first reaction intermediate formed when the HF2⁻ ion cleaves the Ti-O bond of Ti(OH)2F-OTi(OH)3 (a model cluster for TiO2) in aqueous solution, 3 further explicit waters, etchant at 1 mol/L, a path on which the metal first binds the new group; at this point: with the bond whole and a new group other than water on the metal by ωB97M-V/SMD//B3LYP-D4 => Ti-O Wiberg bond order (bond to the leaving group) 0.91, intrinsic atomic orbital charge on the central Ti 1.57 e, intrinsic atomic orbital charge on the leaving O -0.74 e
one Xe atom on free-standing monolayer h-BN with a triangular nine-atom hole (six B and three N) whose 9 rim atoms each carry one H by transition-state theory on RPBE-D3(0) on r2SCAN+rVV10 geometries (remark: not checked against measurements; rough, by a factor of ten or more; no tunnelling) => log10 of the rate of crossing the barrier through the sheet in s⁻¹ (per opening, from the gas at 1 bar, 25 °C) 0.1, log10 of the rate of crossing the barrier through the sheet in s⁻¹ (per opening, from the gas at 1 bar, 400 °C) 3.4
amorphous InGaZnO4 surface at a coverage of 6.9 OH per nm², Si atom (in SiH2; bonded to 2 H, and to 2 O of the surface) of reacted SiH2I2 (split into SiH2 (on O), I (on Zn) and I (on In)), adsorption density 0.86 nm⁻² by PBEsol ΔSCF on r2SCAN+rVV10 geometries (remark: its lab check passed, but had no case like this; one small patch, and a learned potential made the glass; the surface is metastable, as it has a lower form; other products may be lower) => core-level Si 2p3/2 binding energy (from the vacuum level of the adsorbate-free surface, calibrated to one measured line) 105.76 eV
α-Al2O3 in #167, C at the O position, defects of charge -2, no scattering by free electrons or holes, mean over crystal directions by HSE06 (partly with r2SCAN force constants) + T-matrix and Boltzmann transport (remark: the same calculation in r2SCAN missed its lab check on dopants that give free carriers; the defect's scattering is probably a little low; the change in the bonds probably reaches beyond the atoms calculated) => lattice thermal conductivity at 300 K (1e17 defects/cm³) 37.3 W/(m K), lattice thermal conductivity at 300 K (1e18 defects/cm³) 37.3 W/(m K), lattice thermal conductivity at 300 K (1e19 defects/cm³) 36.7 W/(m K), lattice thermal conductivity at 300 K (1e20 defects/cm³) 32.3 W/(m K), lattice thermal conductivity at 300 K (1e21 defects/cm³) 20.4 W/(m K)